r2SCAN run on PtSnGe [F4̄3m] finished: average QTAIM charge of Pt = -1.15 e, average QTAIM charge of Sn = 0.84 e, average QTAIM charge of Ge = 0.31 e
r2SCAN run on Pd₈SnP₂ [C2/m] finished: average QTAIM charge of Pd = -0.11 e, average QTAIM charge of Sn = 0.76 e, average QTAIM charge of P = 0.06 e
r2SCAN run on MoMnPd4 [P4/mmm] finished: average QTAIM charge of Mo = 0.75 e, average QTAIM charge of Mn = 0.82 e, average QTAIM charge of Pd = -0.39 e
r2SCAN run on BaYPdS₃ [Cmcm] finished: average QTAIM charge of Ba = 1.48 e, average QTAIM charge of Y = 1.99 e, average QTAIM charge of Pd = 0.03 e, average QTAIM charge of S = -1.16 e